First-principles data

| formula | symmetry | method | result |
|---|---|---|---|
| Ba2Au4Ge3As | #115 | r²SCAN | shear modulus 27.8 GPa; Young's modulus 74.3 GPa; Poisson ratio 0.34; density 9.82 g/cm³; hydrostatic bulk modulus 75.0 GPa; universal anisotropy index 0.39 |
| BaMg2NiIn | #123 | r²SCAN | plasma frequency 2.65 eV; rms Fermi velocity 4.52 ×10⁵ m/s; resistivity times mean free path 35.1 ×10⁻¹⁶ Ω m²; lowest plasma frequency 2.62 eV; highest plasma frequency 2.66 eV; resistivity times mean free path along best axis 33.0 ×10⁻¹⁶ Ω m² |
| TlAgThCl6 | #163 | HSE06 | calculated least direct gap 4.99 eV; calculated band gap with spin-orbit coupling 4.58 eV; calculated least direct gap with spin-orbit coupling 4.58 eV |
| KAg5F8 | #1 | r²SCAN | volume 15.2 Å³ per atom |